DFT results

brownmillerite Sr2In2O5 (space group Ima2), -1.5% uniaxial strain along [010] by r2SCAN meta-GGA (remark: doubtful) => hole mass (harmonic mean over directions) 0.728 m_e
CI3F3Si (space group C2/m, No. 12), P = 3 GPa by DFT-LDA => hole mass (harmonic mean over directions) 1.411 m_e
LaNa2BiS4 (space group P-1), -3% uniaxial strain along [001] by DFT (PBEsol) => hole mass (harmonic mean over directions) 1.018 m_e, energy relative to the unstrained cell 4.623 meV/atom, uniaxial stress, positive in tension -2.043 GPa
AgSeO2F (space group P2_1/m, No. 11) by r2SCAN meta-GGA (remark: doubtful) => hole mass (harmonic mean over directions) 4.409 m_e
K5AgO2Se (space group P4/mmm, No. 123) by mBJ (remark: doubtful) => hole mass (harmonic mean over directions) 3.266 m_e
CaHfPb2O6 (space group F-43m, No. 216) by OFR2 (remark: doubtful) => hole mass (harmonic mean over directions) 1.484 m_e
Sr3In2O6 (space group I4/mmm, No. 139), +1.5% biaxial strain parallel to (001) by HLE16 => hole mass (harmonic mean over directions) 1.607 m_e
NaLiBeGeSe4 (space group I-4, No. 82), +1% [001] uniaxial strain by DFT-LDA => hole mass (harmonic mean over directions) 0.637 m_e, energy relative to the unstrained cell 0.026 meV/atom, uniaxial stress, positive in tension 0.130 GPa
Lu2SSe2 (space group Immm), -1% uniaxial strain along [001] by mTASK => hole mass (harmonic mean over directions) 0.438 m_e
C5FeO5 (space group C2/c, No. 15), P = 0.5 GPa by HSE06+D3 (remark: doubtful) => hole mass (harmonic mean over directions) 6.254 m_e
C5H5NO3S (space group P2_1/c, No. 14), P = 2 GPa by rVV10 (remark: doubtful) => hole mass (harmonic mean over directions) 7.646 m_e
In2Si2S5O (space group Cm) by r2SCAN meta-GGA => hole mass (harmonic mean over directions) 0.736 m_e
ZnAl2S2TeSe (space group P1, No. 1), in the unit cell of ZnGa2S2TeSe by PBEsol+U => hole mass (harmonic mean over directions) 0.878 m_e
Au3NbSeTe3 (space group R3m, No. 160) by DFT (PBEsol) => hole mass (harmonic mean over directions) 0.267 m_e, shear modulus (Hill average) 18.56 GPa, Young's modulus (Hill average) 46.98 GPa, elastic constant C11 56.61 GPa, elastic constant C12 21.04 GPa
Sn2GeS6 (space group R-3) by r2SCAN+rVV10 (remark: doubtful) => hole mass (harmonic mean over directions) 1.462 m_e
ordered Sr1.5Ca2.5NiS6 (space group R32, No. 155), -1.6% biaxial strain parallel to (11-20) by r2SCAN meta-GGA => hole mass (harmonic mean over directions) 0.674 m_e, energy relative to the unstrained cell 3.833 meV/atom, mean in-plane stress, positive in tension -1.671 GPa
C4H5N3O2 (space group P1, No. 1), P = 4 GPa by r2SCAN+D3(BJ) => hole mass (harmonic mean over directions) 1.514 m_e
Ga2S3 (space group I41md), +2% uniaxial strain along [001] by r2SCAN meta-GGA => hole mass (harmonic mean over directions) 0.679 m_e, energy relative to the unstrained cell 1.421 meV/atom, uniaxial stress, positive in tension 1.078 GPa
Ba2AcLaO4I2 (space group Cm) by DFT (PBEsol) (remark: doubtful) => hole mass (harmonic mean over directions) 2.303 m_e
Rb2SiAsP (space group Ima2, No. 46) by PBEsol+D3 => hole mass (harmonic mean over directions) 0.792 m_e
SnGe3Se3Te (space group Pm), +1.12% shear strain between [010] and [100] by rev-vdW-DF2 => hole mass (harmonic mean over directions) 0.344 m_e, energy relative to the unstrained cell 0.356 meV/atom, shear stress 0.398 GPa
Ag2CdSiSe3Te (space group Cm, No. 8), P = 0.5 GPa by r2SCAN meta-GGA => hole mass (harmonic mean over directions) 0.822 m_e
Cd3ZnSe2Te2 (space group R3m) by r2SCAN meta-GGA => hole mass (harmonic mean over directions) 0.267 m_e
CaGa2Se2Te2 (space group Cccm) by r2SCAN meta-GGA => hole mass (harmonic mean over directions) 0.544 m_e